* Ta3Cr2NbC6 (Pmm2): PET-OMat-S (machine-learned potential) energy relative to the composition-weighted average of Ta5NbC6 and Cr5NbC6 in their Pmmm forms 28.99 meV atom⁻¹